Q: What does HSE06 hybrid DFT give for Pd on the Ge site (PdGe) in rutile GeO2 (charge -1, spin 1/2, about C2h symmetry, nucleus: Ge with 6 O at 1.80 to 1.92 Å, 3.47 Å from the atom with the most spin, mean of 4 alike) (remark: the isotropic part lacks core polarization)?
A: The ⁷³Ge isotropic HF parameter a is -6.93 MHz and the ⁷³Ge anisotropic hf coupling A_aniso (A∥ = A_iso + 2A_aniso) is -0.38 MHz.